Computed values

| Crystal | Symmetry | System | Method | Remark | Result |
|---|---|---|---|---|---|
| oxygen vacancy with incorporated nitrogen near the interface between amorphous HfO<sub>2</sub> and the amorphous In<sub>2</sub>O<sub>3</sub> beneath it | - | 5.4 Å into the amorphous HfO2 from interface 1 | HISS | one site in one model; a nearby site is lower; a lower state of another sort isn't counted; a lower structure may be missing; the defect moves or rebonds away from this site; an unsure charge correction; not checked against measurements | energy change on passivation, atoms exchanged with N<sub>2</sub> molecules, Fermi level at midgap of amorphous In<sub>2</sub>O<sub>3</sub> (negative if exothermic) 0.29 eV; passivation reaction energy with NH<sub>3</sub> as source and 3/2 H<sub>2</sub> as by-product, E<sub>F</sub> at mid-gap of amorphous In<sub>2</sub>O<sub>3</sub> (negative if exothermic) 1.51 eV |
| hexagonal BN | - | O atom occupying a N lattice site | HSE06 | the host's gap may be too narrow; this method missed its lab check | (1-/1+) charge transition level above the VBM 4.73 eV; (1-/1+) charge transition level below the CBM 0.78 eV |
| free-standing (112) slab of tetragonal (P42/nmc) Hf<sub>0.5</sub>Zr<sub>0.5</sub>O<sub>2</sub> with 8 cation layers | - | indexed on a 3.6 × 3.6 × 5.2 Å cell, Hf and Zr in alternate planes, with 1 × (O added as a peroxide) on each face per 37 Å² cell | r2SCAN+rVV10 | the same calculation in HSE06 missed its lab check; the k-mesh can miss a band edge | average bulk-referenced IP of the two surfaces 7.59 eV |
| neutral complex [MoO(OH)<sub>3</sub>(H<sub>2</sub>O)] in water | - | distorted trigonal bipyramidal, doublet | ωB97M-V/SMD//B3LYP-D4 with no outer waters | - | HOMO energy -9.042 eV; LUMO energy (may be a diffuse state) 0.038 eV; solvation energy ΔE<sub>solv</sub> in implicit solvent -112.2 kJ/mol; electric dipole moment 5.90 D |
| glassy In<sub>2</sub>O<sub>3</sub> | - | In atom (bonded to 5 O at 2.05 to 2.30 Å), defect-free, quenched sample 2 | HSE06 on r2SCAN geometries | such values missed their lab check, which had only other elements; a learned potential made the glass | quadrupole coupling constant C_Q of ¹¹⁵In -127 MHz |
| interstitial H in amorphous In-Ga-Zn oxide (In:Ga:Zn = 2:1:1) | - | - | HSE06 (relaxed in HSE06) | a learned potential made the glass; not checked against measurements; the RPA puts such levels lower in energy; some of its traps are shallow in r2SCAN, and may ionise in a larger cell | standard deviation of the (+1/-1) charge transition level over sites 0.29 eV; spread (1σ) of the +1/-1 defect transition level over sites, once any downhill hop has occurred in each charge state 0.28 eV |
| Cu | Fm-3m | free-standing 3.1 nm thick (111) film, 15 atomic layers, 300 K, current along [10-1], by projection on atomic spheres | r2SCAN | - | proportion of the total ballistic conductance G<sub>bal</sub> in atomic plane 7, counting from the top 6.7 %; proportion of the total ballistic conductance G<sub>bal</sub> in atomic plane 8, counting from the top 6.7 % |
| the gas-phase dissociation ReO2(NMe2) → ReO2 + NMe2 | - | - | CCSD(T)//ωB97X-D3(BJ) | not checked against measurements; some of this molecule's thresholds have a large triples correction | bond strength (BDE, 0 K) 4.54 eV |
| adsorbed atomic O on GaN(10-10) with all top Ga sites NH<sub>2</sub>-terminated and all top N sites H-terminated (one per site) | - | coverage 1.01 per nm², reacted: NOH2 (with NH2 from the surface, on Ga) | RPBE-D3//r2SCAN+rVV10 | not checked against measurements; other products may be lower | reactive adsorption energy from the gas (negative if exothermic) -3.28 eV |
| fluorinated m-HfO<sub>2</sub>(-111) slab with 18.3 F atoms per nm² of surface | - | C atom (bonded to 2 C and N) of intact adsorbed aniline, coverage 0.76 per nm² | r2SCAN ΔSCF on r2SCAN+rVV10 geometries | its lab check passed, but had no case like this; the surface is metastable, as it has a lower form; a bond of the surface opens | C 1s core-electron binding energy (CEBE) from the adsorbate-free substrate's vacuum level on a scale anchored to one measured line 292.14 eV |
| Cr-substituted polar orthorhombic HfO<sub>2</sub> with Cr on 12.5% of cation sites and 3.12% of the O sites vacant to compensate it | - | stress-free, one quasi-random Hf28Cr4O62 cell | r2SCAN+rVV10 | not checked against measurements | B<sub>VRH</sub> 217 GPa; shear modulus (Voigt–Reuss–Hill average) 101 GPa |
| amorphous InGaZnO_x (In/Ga/Zn molar ratio 3/1/1) | - | O atom (neighbours Ga at 1.91 Å (which has 4 O), In at 2.16 Å (5 O), In at 2.18 Å (6 O), In at 2.33 Å (6 O); 2.5 Å from the defect) at an O vacancy (charge 0; the missing O was bonded to 3 In and 1 Ga; nearest metals In at 2.1 Å, In at 2.1 Å, Ga at 2.2 Å, In at 2.4 Å and In at 2.6 Å), 1 eV broadening, energy scale calibrated to ZnO's measured peak | LAK with a full core hole on r2SCAN geometries | not checked against measurements; a learned potential made the glass; it may ionize in a larger cell | O K-edge σ<sub>abs</sub> at peak 1 of 4 1.01 Mb; σ<sub>peak</sub> (O K-edge, 2nd of 4 peaks) 0.79 Mb; O K-edge NEXAFS cross section at the 3rd of 4 maxima 0.64 Mb; O K-edge absorption cross section at the 4th of 4 peaks 0.37 Mb |
| gas-phase reaction PtO2 → Pt + O2 | - | - | rev-vdW-DF2//PBE0-D3(BJ) | not checked against measurements; spin-orbit coupling is treated only roughly; a ground state's spin is unsure | enthalpy change for the reaction at 298 K 394.0 kJ/mol |
| gaseous WO2I | - | name: iododioxotungsten | ωB97M-V without VV10//ωB97X-D3(BJ) | not checked against measurements | average static electronic dipole polarizability 11.6 Å3 |
| Si(100)-(2×1), with one Br on each dimer atom | - | one impact of a neutral 15 eV Ar atom, incident along the normal, on a line that passes 0.93 Å from Br 2.1 Å above the top and 0.70 Å from Si at the top, slab at 0 K, depths below the host's highest atom, negative above it | r2SCAN molecular dynamics | one trajectory, not a mean | depth of the impinging particle after 51 fs of simulation time -3.22 Å; depth of the impinging particle after 63.3 fs of simulation time -3.22 Å; depth of the impinging particle after 76 fs of simulation time -3.27 Å; depth of the impinging particle after 90.4 fs of simulation time -3.44 Å; depth of the impinging particle after 123.4 fs of simulation time -4.55 Å; depth of the impinging particle after 138.4 fs of simulation time -5.15 Å |
| gas-phase dissociation Ir(hfac)(C2H4)2⁺ → Ir(hfac)(C2H4) + C2H4⁺ | - | hfac: hexafluoroacetylacetonato | ωB97M-V//ωB97X-D3(BJ) | not checked against measurements | ΔE of dissociation at 0 K 4.90 eV |
| amorphous InGaZnO_x (In/Ga/Zn molar ratio 1/2/1) | - | Ga atom (neighbours O at 1.85, 1.88, 1.89 and 1.92 Å; nearest metal Zn at 2.77 Å; 2.91 Å from the defect) at an O vacancy (charge +2; the missing O was bonded to 1 In and 2 Ga; nearest metals In at 1.8 Å, Ga at 2.1 Å, Ga at 2.9 Å, Zn at 3.2 Å and Ga at 3.3 Å) | LAK on r2SCAN geometries | such values missed their lab check; a learned potential made the glass | C_Q (e²qQ/h) of ⁷¹Ga 13.9 MHz; EFG tensor asymmetry 0.21 |
| gaseous Zr(OH)3 | - | name: trihydroxozirconium | ωB97M-V without VV10//ωB97X-D3(BJ) | - | μ 0.00 D |
| glassy InGaZnO<sub>4</sub> | - | O atom (bonded to 1 In, 1 Ga and 1 Zn; to 1 In, 1 Ga and 2 Zn without the defect; 2.39 Å from the defect) at an O vacancy (charge +2; the missing O was bonded to 3 In and 1 Ga; nearest metals In at 2.2 Å, Ga at 2.2 Å, In at 2.4 Å, In at 2.9 Å and Zn at 3.5 Å) | HSE06 on r2SCAN geometries | such values missed their lab check; a learned potential made the glass | ¹⁷O quadrupolar coupling constant C_Q 5.41 MHz |
| Pt<sub>3</sub>O<sub>4</sub> | Pm-3n | - | rev-vdW-DF2 | open d shells are described poorly without a U | closest O–O separation 2.811 Å; shortest oxygen-platinum distance 1.988 Å; closest Pt–Pt separation 2.811 Å |
| bare W(100) | - | one impact of a neutral 15 eV He atom, incident along the normal, on a line that passes 0.81 Å from W at the top and 1.67 Å from W 1.5 Å below the top, slab at 0 K, depths below the host's highest atom, negative above it | r2SCAN molecular dynamics | one trajectory, not a mean | potential energy gain after 14.1 fs 2.85 eV; potential energy gain after 16.8 fs 2.80 eV; potential energy gain after 22.5 fs 6.14 eV; potential energy gain after 28.5 fs 1.13 eV; potential energy gain after 31.1 fs 0.59 eV; potential energy gain after 36.1 fs 0.28 eV |
| encounter complex of Co(CH<sub>2</sub>CHCH<sub>2</sub>)(CO)<sub>2</sub> and NH<sub>3</sub> en route to the oxidative-addition product CoH(CH<sub>2</sub>CHCH<sub>2</sub>)(NH<sub>2</sub>)(CO)<sub>2</sub> in the gas phase | - | singlet | PBE0-D3(BJ)//ωB97X-D3(BJ) | not checked against measurements | H(298 K) − ΣH(free reactants, 298 K) -36.5 kJ/mol |
| gaseous Mo(CO)3(CNMe) | - | name: tricarbonyl(methyl isocyanide)molybdenum | B2GP-PLYP-D3(BJ)//ωB97X-D3(BJ) | not checked against measurements | adiabatic ionization energy (AIE) 7.41 eV; vertical electron affinity (VEA) 0.91 eV; adiabatic electron affinity 1.21 eV; vertical electron detachment energy of the anion 1.79 eV |
| reaction Ru(cyclo[C(CHCH3)CHCHCHCH])(dmpd)* → Ru(dmpd)* + cyclo[C(CHCH3)CHCHCHCH]* on Ru(10-11) | - | dmpd: 2,4-dimethylpentadienyl | rev-vdW-DF2 | this method puts whole depositions too far uphill; close to its periodic image, so may depend on the cell's size | reaction energy at infinite separation of the adsorbed species -1.03 eV |
| (001) silicon with HfO<sub>2</sub> over a nitrogen-containing SiO<sub>2</sub> interlayer | - | Si atom (bonded to 1 H at 1.48 Å and 3 Si at 2.36 to 2.41 Å; 0.5 Å into the Si from the Si/SiO2 interface at the channel's lower face) in a stack | PBEsol ΔSCF on HSE06 geometries | atoms' shifts narrowly missed their lab check; one small model of the interface; the frozen core made Si's shifts 12% too large in test molecules | Si 2p core-level shift with respect to the mean binding energy in the silicon interior 0.13 eV; Si 2p binding-energy shift in the initial-state approximation, referenced to the mean line inside the silicon -0.07 eV; screening contribution to the Si 2p binding energy shift relative to the average in the interior of the Si layer 0.20 eV |
| elementary step cyclo[CCCH<sub>2</sub>CH<sub>2</sub>CCCH<sub>2</sub>CH]* → cyclo[CCCH<sub>2</sub>CHCCCHCH<sub>2</sub>]* + H* on the Ir(211) surface | - | - | optB88-vdW//rev-vdW-DF2 | not checked against measurements | reaction energy at infinite separation of the adsorbed species -0.14 eV |
| the gas-phase dissociation (CF3)2CHOH → (CF3)2COH + H | - | parent molecule: hexafluoroisopropanol | ωB97M-V//ωB97X-D3(BJ) | not checked against measurements | bond strength (BDE, 0 K) 4.04 eV |
| α-cristobalite SiO<sub>2</sub>(101) surface with 4.9 single silanols/nm² | - | etch step (*O)3ZrF + HF(g) → (*O)2ZrF2···*OH (HF adding across the Zr-O back bond; Zr in place of the reacting Si atom), 1.63 nm² cell | r2SCAN+rVV10 | - | zero-point energy difference, transition state minus isolated reactants 0.03 eV; ZPE correction to ΔE<sub>rxn</sub> (product relative to separated reactants) 0.11 eV |
| Hf<sub>0.5</sub>Zr<sub>0.5</sub>O<sub>2</sub> (Pca2₁) doped with Ge at 6.25% of the cation sublattice | - | (001) film at -3% biaxial strain, one quasi-random Hf15Zr15Ge2O64 cell, uniform polarization reversal with oxygen crossing the cation planes, through Pbcm | r2SCAN+rVV10 | - | saddle-point volume per cation site 31.90 Å3; calculated band gap E<sub>g</sub> (at the transition state) 4.10 eV |
| breaking of the V-O bond in a cluster model of V<sub>2</sub>O<sub>5</sub>, VO(OH)<sub>2</sub>-OVO(OH)<sub>2</sub>, by aqueous H<sub>2</sub>O<sub>2</sub> along a pathway that preserves the latter's O-O bond | - | 3 further explicit waters, etchant at 1 mol/L, a path on which the metal first binds the new group | PBE0-D3(BJ)/SMD//B3LYP-D4 | this method missed its lab check; includes the metal's uptake of water; the metal may hold too few waters; forms with a further bridge, which can be much lower, were left out | relative Gibbs energy of TS4 (hydrogen transfer, 25 °C, separated reactants taken as zero) 9.0 kJ/mol; Gibbs energy of the fourth intermediate relative to the separated reactants (with the bond whole and a new group other than water on the metal, 25 °C) 8.4 kJ/mol; Gibbs free energy of the fifth transition state (V–O bond cleavage) relative to the separated reactants at 25 °C 46.5 kJ/mol; relative Gibbs energy of the post-reaction complex (25 °C, separated reactants as zero) 19.7 kJ/mol |
| allyl cation formation by electron impact in the gas phase (e + Mo(C3H5) → C3H5⁺ + Mo + 2e) | - | - | B2GP-PLYP-D3(BJ)//ωB97X-D3(BJ) | not checked against measurements | thermodynamic energy threshold E<sub>thr</sub> at 0 K 9.98 eV |
| dissociation of adsorbed CHNH<sub>2</sub> into adsorbed NH<sub>2</sub> and CH on the Al-terminated Al<sub>3</sub>Ta(110) surface | - | - | harmonic transition-state theory on r2SCAN+rVV10//rev-vdW-DF2 | the same calculation in rev-vdW-DF2 missed its lab check on barriers | log10 of the forward rate constant in s⁻¹ at 200 °C 6.7; log10 of the forward rate constant in s⁻¹ at 300 °C 8.0; log10 of the forward rate constant in s⁻¹ at 400 °C 8.9; log10(k<sub>rev</sub>/s⁻¹) at 300 °C, per site at unit coverages -2.7 |